Relaxed structures from a DFT study of interstitial Na at the Te core of the 30° Shockley partial in ZnTe (F-43m)

They can include metastable forms and reference structures, such as a clean host or a free molecule. Learned potentials proposed many of the starting structures, and made any amorphous part.

The defect in the dipole's cell (NaTe288Zn288, charge +1), relaxed in r2SCAN:
577
Lattice="23.1802 -21.2111 1.0321 21.8721 21.2111 -1.1864 0 0 17.2967" pbc="T T T"
Te 11.873 10.134 -0.572
Zn 14.386 10.995 -0.453
Zn 29.387 11.074 -0.516
Te 29.388 13.7 -0.472
Te 16.922 6.588 -0.391
Zn 26.922 7.534 -0.406
Te 19.409 10.129 -0.381
Te 26.904 10.168 -0.424
Zn 21.907 11.023 -0.373
Te 14.415 13.662 -0.445
Zn 16.93 14.534 -0.364
Zn 24.424 14.572 -0.375
Zn 24.512 3.985 -0.263
Te 24.447 6.626 -0.347
Zn 19.423 7.477 -0.349
Te 21.925 13.671 -0.348
Te 24.471 17.217 -0.301
Zn 19.507 18.09 -0.26
Zn 22.237 0.442 -0.065
Zn 29.672 0.514 -0.065
Te 19.774 -0.456 -0.043
Te 27.243 -0.444 -0.048
Te 24.944 -3.969 0.13
Zn 19.913 -3.1 0.13
Te 17.443 -3.99 0.21
Zn 27.434 -3.095 0.155
Te 12.448 -0.67 0.162
Zn 14.823 0.366 0.176
Te 32.582 -3.908 0.279
Te 15.023 -7.543 0.388
Zn 32.563 -6.602 0.37
Zn 12.516 -3.231 0.473
Zn 10.014 -6.647 0.615
Te 10.009 -4.027 0.709
Te 40.167 -4.019 0.745
Zn 35.122 -3.138 0.651
Zn 5.1 -3.084 0.832
Te 42.82 -0.463 0.905
Te 5.202 -0.431 0.939
Te 35.36 -0.449 0.946
Zn 40.359 0.449 0.96
Zn 2.743 0.468 1.023
Zn 10.247 0.385 1.051
Te 40.547 3.09 1.18
Zn 5.493 3.996 1.262
Zn 35.687 4.102 1.334
Te 10.576 3.034 1.391
Te 35.673 6.71 1.412
Zn 8.084 7.494 1.45
Zn 33.17 0.738 1.543
Te 33.177 3.296 1.6
Zn 30.649 7.593 1.617
Te 30.647 10.211 1.631
Zn 13.126 3.852 1.714
Te 13.121 6.541 1.658
Te 15.639 10.106 1.717
Zn 25.652 11.049 1.747
Zn 28.155 14.593 1.707
Zn 28.222 4.028 1.826
Te 20.696 6.611 1.822
Te 28.188 6.658 1.751
Zn 15.629 7.44 1.756
Zn 23.184 7.505 1.814
Te 23.163 10.148 1.788
Zn 18.145 10.995 1.777
Te 18.174 13.653 1.798
Te 25.662 13.689 1.777
Zn 20.679 14.547 1.819
Te 18.287 3.067 1.882
Te 25.779 3.095 1.909
Zn 20.768 3.965 1.906
Te 20.735 17.198 1.892
Zn 23.243 18.109 1.874
Te 23.509 -0.446 2.114
Te 30.97 -0.433 2.124
Zn 18.553 0.426 2.125
Zn 25.968 0.458 2.092
Te 26.144 -18.095 2.27
Zn 21.177 -17.209 2.308
Te 21.184 -3.977 2.299
Te 28.735 -3.957 2.341
Zn 23.663 -3.091 2.276
Te 16.121 -0.485 2.279
Te 21.246 -14.566 2.39
Te 28.74 -14.559 2.383
Zn 23.748 -13.673 2.365
Te 23.772 -11.024 2.396
Zn 18.785 -10.142 2.444
Zn 26.273 -10.143 2.407
Te 18.758 -7.506 2.433
Te 26.27 -7.488 2.381
Zn 21.244 -6.621 2.375
Zn 28.771 -6.623 2.427
Zn 16.182 -3.133 2.38
Zn 31.243 -3.11 2.39
Zn 16.308 -13.657 2.484
Te 16.295 -11.035 2.529
Te 31.291 -11.046 2.487
Zn 33.799 -10.178 2.604
Te 33.821 -7.498 2.557
Zn 13.783 -6.689 2.573
Te 13.752 -4.087 2.61
Zn 11.277 -10.14 2.695
Zn 36.343 -6.669 2.744
Te 11.272 -7.522 2.752
Te 36.394 -3.997 2.816
Zn 8.817 -3.08 2.909
Zn 38.931 -3.131 2.911
Te 6.315 -3.985 2.974
Te 8.87 -0.45 3.116
Te 39.089 -0.468 3.105
Zn 6.441 0.461 3.117
Zn 36.662 0.507 3.132
Zn 44.076 0.454 3.077
Te 1.489 -0.445 3.173
Te 6.735 3.106 3.421
Zn 39.351 4.009 3.357
Te 36.843 3.126 3.469
Zn 9.3 3.917 3.548
Te 9.334 6.592 3.618
Zn 34.423 7.582 3.597
Te 11.873 10.124 3.749
Zn 31.882 4.137 3.782
Te 31.919 6.739 3.763
Zn 11.854 7.445 3.796
Zn 29.388 11.077 3.808
Te 14.479 3.005 3.916
Te 16.919 6.583 3.93
Zn 26.923 7.535 3.918
Te 19.406 10.127 3.943
Te 26.905 10.169 3.901
Zn 14.383 10.992 3.869
Te 14.414 13.66 3.879
Te 29.392 13.702 3.852
Zn 24.42 14.571 3.949
Te 29.485 3.131 3.994
Zn 16.963 3.925 4.011
Te 24.449 6.627 3.978
Zn 19.416 7.474 3.974
Zn 21.904 11.021 3.951
Te 21.922 13.669 3.976
Zn 16.928 14.532 3.959
Te 24.465 17.215 4.023
Te 22.048 3.084 4.084
Zn 24.514 3.988 4.062
Zn 19.505 18.089 4.063
Te 12.39 -0.624 4.196
Te 19.806 -0.457 4.303
Te 27.243 -0.444 4.275
Zn 22.26 0.445 4.27
Zn 29.672 0.514 4.258
Zn 24.907 -17.205 4.438
Zn 14.735 0.364 4.41
Te 22.396 -18.109 4.459
Te 24.986 -14.555 4.521
Zn 27.497 -13.674 4.545
Te 22.506 -7.498 4.539
Zn 24.998 -6.62 4.534
Te 17.456 -4 4.543
Te 24.944 -3.968 4.453
Zn 19.921 -3.101 4.458
Zn 27.433 -3.095 4.478
Te 17.52 -14.569 4.631
Zn 20.018 -13.674 4.562
Te 20.027 -11.033 4.598
Te 27.529 -11.016 4.572
Zn 30.041 -10.151 4.637
Zn 22.522 -10.145 4.559
Te 30.053 -7.48 4.604
Zn 17.504 -6.634 4.605
Te 32.582 -3.908 4.604
Zn 15.047 -10.175 4.71
Te 15.033 -7.558 4.722
Zn 32.562 -6.601 4.695
Te 12.537 -11.013 4.837
Zn 12.506 -3.113 4.804
Zn 10.02 -6.638 4.938
Te 10.02 -4.023 5.035
Zn 35.122 -3.138 4.975
Te 40.166 -4.02 5.069
Zn 5.095 -3.086 5.154
Te 42.819 -0.463 5.226
Te 5.181 -0.433 5.268
Te 35.36 -0.449 5.271
Zn 40.358 0.449 5.283
Zn 10.325 0.36 5.386
Zn 2.728 0.468 5.35
Te 40.546 3.091 5.504
Zn 5.488 3.998 5.582
Te 10.584 3.027 5.718
Zn 35.687 4.101 5.659
Te 35.673 6.708 5.737
Zn 8.084 7.494 5.768
Zn 33.17 0.737 5.869
Te 33.177 3.295 5.925
Zn 30.65 7.593 5.941
Zn 13.134 3.85 6.009
Te 13.123 6.54 5.976
Te 15.639 10.106 6.04
Te 30.648 10.211 5.955
Zn 28.154 14.593 6.028
Te 20.693 6.608 6.144
Te 28.188 6.658 6.076
Zn 15.627 7.438 6.074
Zn 23.18 7.503 6.137
Te 23.161 10.147 6.111
Zn 18.143 10.994 6.1
Zn 25.651 11.048 6.07
Te 18.172 13.652 6.122
Te 25.661 13.688 6.1
Zn 20.677 14.546 6.143
Te 18.279 3.065 6.197
Te 25.78 3.095 6.234
Zn 20.76 3.961 6.227
Zn 28.223 4.029 6.151
Te 20.732 17.197 6.216
Zn 23.238 18.108 6.197
Te 23.522 -0.448 6.447
Te 30.969 -0.432 6.448
Zn 18.516 0.424 6.435
Zn 25.978 0.459 6.421
Te 16.076 -0.479 6.539
Te 26.138 -18.095 6.594
Zn 21.176 -17.209 6.631
Te 21.191 -3.979 6.627
Zn 23.668 -3.093 6.603
Te 21.245 -14.565 6.714
Te 28.738 -14.558 6.707
Zn 23.747 -13.672 6.688
Te 23.771 -11.023 6.72
Zn 26.272 -10.143 6.73
Te 26.268 -7.487 6.705
Zn 21.248 -6.623 6.702
Te 28.734 -3.957 6.665
Zn 16.175 -3.118 6.695
Zn 31.241 -3.109 6.714
Zn 16.309 -13.662 6.811
Te 31.291 -11.047 6.81
Zn 18.788 -10.148 6.769
Te 18.764 -7.513 6.761
Zn 28.77 -6.623 6.75
Te 16.298 -11.041 6.859
Zn 33.801 -10.183 6.923
Te 33.821 -7.502 6.88
Zn 13.778 -6.676 6.887
Te 13.744 -4.071 6.911
Zn 11.278 -10.141 7.019
Te 11.273 -7.523 7.074
Zn 36.342 -6.67 7.067
Te 36.394 -3.998 7.14
Zn 8.813 -3.084 7.22
Zn 38.932 -3.132 7.235
Te 6.311 -3.985 7.297
Te 8.865 -0.451 7.419
Te 39.091 -0.468 7.43
Zn 6.438 0.465 7.43
Zn 44.067 0.454 7.402
Te 1.477 -0.446 7.499
Zn 36.664 0.506 7.457
Te 6.733 3.109 7.742
Zn 39.352 4.008 7.683
Te 36.844 3.126 7.793
Zn 9.3 3.921 7.849
Te 9.333 6.595 7.94
Zn 34.424 7.582 7.921
Zn 31.882 4.137 8.107
Te 31.919 6.739 8.087
Zn 11.855 7.442 8.108
Te 11.873 10.122 8.071
Zn 29.388 11.076 8.131
Te 14.479 3.012 8.233
Zn 26.922 7.534 8.242
Te 26.905 10.169 8.224
Zn 14.383 10.991 8.191
Te 14.414 13.659 8.203
Te 29.391 13.701 8.173
Te 29.486 3.131 8.319
Zn 16.964 3.925 8.327
Te 16.918 6.583 8.252
Te 24.447 6.626 8.302
Zn 19.415 7.474 8.296
Te 19.406 10.126 8.266
Zn 21.903 11.02 8.275
Te 21.921 13.668 8.299
Zn 16.928 14.532 8.284
Zn 24.419 14.57 8.271
Te 24.462 17.215 8.346
Te 22.043 3.083 8.407
Zn 24.511 3.986 8.385
Zn 19.506 18.089 8.389
Te 12.385 -0.623 8.466
Te 19.794 -0.458 8.611
Te 27.245 -0.444 8.605
Zn 22.251 0.443 8.589
Zn 29.674 0.514 8.586
Zn 14.73 0.369 8.672
Te 22.392 -18.109 8.783
Zn 24.903 -17.204 8.761
Te 24.984 -14.555 8.845
Te 24.945 -3.969 8.781
Zn 19.92 -3.101 8.78
Zn 27.435 -3.095 8.804
Zn 20.019 -13.674 8.888
Zn 27.494 -13.673 8.866
Te 20.028 -11.033 8.926
Te 27.528 -11.015 8.896
Zn 22.523 -10.145 8.885
Te 22.507 -7.499 8.867
Te 30.053 -7.479 8.927
Zn 17.504 -6.637 8.925
Zn 24.999 -6.62 8.861
Te 17.455 -4.003 8.854
Te 32.582 -3.907 8.927
Te 17.521 -14.57 8.958
Zn 15.045 -10.169 9.032
Zn 30.039 -10.15 8.959
Te 15.028 -7.55 9.039
Zn 32.562 -6.6 9.016
Zn 12.508 -3.112 9.1
Te 12.537 -11.012 9.161
Zn 10.02 -6.641 9.257
Te 10.021 -4.025 9.349
Zn 35.122 -3.138 9.299
Te 40.166 -4.02 9.394
Zn 5.089 -3.087 9.473
Te 42.82 -0.464 9.556
Te 5.171 -0.432 9.582
Te 35.361 -0.449 9.595
Zn 10.313 0.369 9.642
Zn 40.359 0.448 9.609
Zn 2.718 0.469 9.672
Te 40.546 3.09 9.83
Zn 5.482 4 9.898
Te 10.58 3.025 10.028
Zn 35.688 4.102 9.983
Te 35.673 6.71 10.061
Zn 8.079 7.498 10.085
Zn 33.172 0.739 10.194
Te 33.178 3.296 10.249
Zn 13.127 3.85 10.319
Te 13.122 6.538 10.297
Zn 30.649 7.593 10.265
Te 30.647 10.211 10.279
Zn 28.152 14.588 10.35
Te 28.187 6.658 10.4
Zn 15.628 7.439 10.394
Te 15.639 10.106 10.363
Te 23.161 10.146 10.435
Zn 18.144 10.994 10.424
Zn 25.65 11.047 10.394
Te 18.173 13.652 10.446
Te 25.659 13.686 10.423
Te 18.276 3.065 10.521
Zn 28.222 4.028 10.474
Te 20.693 6.607 10.467
Zn 23.181 7.502 10.461
Zn 20.679 14.546 10.467
Te 20.735 17.198 10.542
Zn 23.242 18.108 10.524
Te 25.778 3.094 10.557
Zn 20.759 3.961 10.551
Zn 25.968 0.458 10.746
Te 16.095 -0.502 10.795
Te 23.509 -0.447 10.772
Te 30.972 -0.432 10.774
Zn 18.535 0.428 10.754
Te 26.135 -18.094 10.917
Zn 23.665 -3.092 10.928
Zn 21.177 -17.209 10.957
Te 21.246 -14.566 11.04
Te 28.735 -14.557 11.03
Zn 23.748 -13.673 11.013
Te 23.772 -11.024 11.045
Te 26.27 -7.488 11.031
Zn 21.245 -6.621 11.027
Te 21.186 -3.977 10.952
Te 28.736 -3.957 10.99
Zn 16.181 -3.146 11.012
Zn 31.243 -3.11 11.039
Zn 16.309 -13.658 11.135
Te 31.289 -11.044 11.133
Zn 18.786 -10.142 11.095
Zn 26.273 -10.144 11.055
Te 18.759 -7.506 11.088
Zn 28.772 -6.623 11.075
Te 16.296 -11.035 11.182
Zn 33.798 -10.176 11.239
Te 33.82 -7.497 11.202
Zn 13.774 -6.679 11.207
Te 13.739 -4.07 11.221
Zn 11.277 -10.142 11.342
Te 11.27 -7.523 11.397
Zn 36.343 -6.669 11.39
Te 36.394 -3.997 11.463
Zn 8.807 -3.114 11.533
Te 6.303 -3.989 11.617
Zn 38.932 -3.131 11.56
Te 8.824 -0.461 11.667
Zn 44.075 0.453 11.73
Te 39.09 -0.468 11.755
Te 1.488 -0.446 11.831
Zn 6.395 0.477 11.753
Zn 36.663 0.507 11.781
Zn 39.351 4.009 12.007
Te 6.726 3.112 12.065
Te 36.844 3.126 12.118
Zn 9.285 3.933 12.137
Zn 34.424 7.583 12.245
Te 9.328 6.6 12.261
Zn 31.882 4.138 12.431
Te 31.919 6.74 12.411
Zn 11.842 7.467 12.406
Te 11.871 10.138 12.39
Te 26.905 10.169 12.548
Zn 14.386 10.996 12.512
Zn 29.387 11.077 12.455
Te 14.415 13.662 12.527
Te 29.389 13.703 12.497
Te 14.473 3 12.562
Te 29.485 3.131 12.642
Te 16.918 6.58 12.573
Te 24.447 6.626 12.626
Zn 19.419 7.472 12.62
Zn 26.922 7.534 12.566
Te 19.407 10.125 12.591
Zn 21.905 11.02 12.599
Te 21.924 13.669 12.624
Zn 16.93 14.534 12.607
Zn 24.422 14.571 12.597
Te 12.366 -0.641 12.727
Te 22.043 3.082 12.729
Zn 16.971 3.923 12.657
Zn 24.512 3.985 12.709
Te 24.468 17.216 12.672
Zn 19.507 18.09 12.713
Te 19.772 -0.456 12.945
Te 27.244 -0.444 12.926
Zn 14.792 0.308 12.893
Zn 22.236 0.442 12.917
Zn 29.673 0.514 12.908
Te 22.395 -18.11 13.108
Zn 24.906 -17.204 13.088
Te 24.945 -3.969 13.103
Zn 19.915 -3.1 13.105
Zn 27.434 -3.095 13.128
Te 24.985 -14.555 13.17
Zn 20.018 -13.673 13.212
Zn 27.495 -13.674 13.193
Te 20.028 -11.032 13.249
Te 27.53 -11.016 13.221
Zn 22.523 -10.145 13.209
Te 22.507 -7.499 13.19
Zn 24.999 -6.621 13.184
Te 17.443 -3.988 13.191
Te 17.521 -14.569 13.281
Zn 30.04 -10.15 13.284
Te 30.054 -7.48 13.253
Zn 17.499 -6.627 13.254
Zn 32.563 -6.602 13.342
Te 32.583 -3.908 13.252
Zn 15.044 -10.164 13.356
Te 15.024 -7.543 13.363
Zn 12.495 -3.138 13.412
Te 12.537 -11.01 13.485
Zn 10.017 -6.643 13.581
Zn 35.123 -3.138 13.623
Te 10.011 -4.021 13.673
Te 40.167 -4.019 13.718
Zn 5.097 -3.088 13.803
Zn 10.156 0.339 13.836
Te 42.82 -0.463 13.879
Te 5.198 -0.433 13.927
Te 35.36 -0.449 13.919
Zn 40.359 0.448 13.933
Zn 2.738 0.467 14.004
Te 40.547 3.09 14.153
Zn 5.488 4 14.235
Te 10.57 3.053 14.344
Zn 35.687 4.102 14.307
Te 35.673 6.71 14.385
Zn 8.081 7.498 14.417
Zn 33.17 0.738 14.517
Te 33.177 3.296 14.573
Zn 13.145 4.014 14.607
Te 13.124 6.628 14.62
Zn 30.649 7.594 14.589
Te 30.647 10.212 14.603
Te 28.188 6.658 14.724
Zn 15.662 7.46 14.722
Te 15.645 10.12 14.689
Zn 18.152 11.002 14.749
Zn 25.653 11.05 14.718
Te 25.665 13.691 14.748
Zn 28.159 14.596 14.677
Te 18.283 3.066 14.842
Zn 28.222 4.028 14.798
Te 20.693 6.608 14.793
Zn 23.182 7.504 14.785
Te 23.162 10.148 14.76
Te 18.176 13.658 14.77
Zn 20.682 14.549 14.792
Zn 23.244 18.109 14.848
Te 25.778 3.094 14.881
Zn 20.769 3.961 14.875
Te 20.737 17.2 14.866
Te 23.51 -0.448 15.091
Te 30.971 -0.433 15.097
Zn 18.486 0.424 15.082
Zn 25.969 0.458 15.067
Na 12.882 1.028 15.136
Te 26.141 -18.095 15.243
Te 16.018 -0.461 15.182
Zn 21.177 -17.209 15.281
Zn 23.748 -13.673 15.338
Zn 21.245 -6.621 15.349
Te 21.184 -3.977 15.273
Te 28.736 -3.958 15.314
Zn 16.168 -3.113 15.348
Zn 23.664 -3.093 15.25
Te 21.246 -14.566 15.363
Te 28.738 -14.558 15.356
Te 23.773 -11.024 15.369
Zn 18.786 -10.143 15.417
Zn 26.273 -10.144 15.379
Te 18.759 -7.506 15.409
Te 26.27 -7.488 15.354
Zn 28.772 -6.624 15.4
Zn 31.243 -3.11 15.363
Zn 16.308 -13.657 15.458
Te 16.296 -11.035 15.504
Te 31.29 -11.045 15.458
Te 33.821 -7.5 15.528
Zn 13.77 -6.672 15.531
Te 13.729 -4.058 15.542
Zn 33.799 -10.18 15.572
Zn 11.277 -10.14 15.667
Te 11.267 -7.52 15.722
Zn 36.343 -6.669 15.715
Te 36.395 -3.997 15.788
Te 6.321 -3.979 15.945
Zn 8.824 -3.079 15.87
Zn 38.932 -3.131 15.884
Te 8.927 -0.436 16.044
Te 39.09 -0.468 16.078
Zn 6.476 0.459 16.088
Zn 36.663 0.507 16.105
Zn 44.075 0.454 16.052
Te 1.488 -0.446 16.152
Zn 39.351 4.009 16.331
Te 6.741 3.108 16.391
Te 36.844 3.126 16.442
Zn 9.298 3.929 16.517
Te 9.333 6.6 16.588
Zn 34.423 7.584 16.569
Te 31.919 6.74 16.735
Zn 31.882 4.138 16.754
Zn 11.844 7.46 16.788
Te 14.491 3.049 16.901
Te 29.485 3.132 16.966
Zn 17.01 3.934 16.982
Te 22.044 3.083 17.055
Te 22.397 -18.109 17.432
Zn 24.908 -17.205 17.413
Te 24.986 -14.556 17.494
Zn 20.018 -13.673 17.535
Zn 27.496 -13.674 17.519
Te 27.53 -11.016 17.545
Zn 22.522 -10.145 17.533
Te 22.506 -7.498 17.513
Zn 24.999 -6.62 17.508
Te 17.521 -14.569 17.604
Te 20.027 -11.032 17.572
Zn 30.041 -10.151 17.611
Te 30.054 -7.48 17.577
Zn 17.497 -6.628 17.573
Zn 15.043 -10.163 17.677
Te 12.536 -11.01 17.809
